Computed values

Calculations on the Si_Ga defect in hexagonal Au9Ga2Bi [P6/mmm] (1 of 6 replaced) with vdW-DF3-opt2 (remark: doubtful: it includes the strain energy of another functional's geometry) yield a ΔE_sub of 0.69 eV.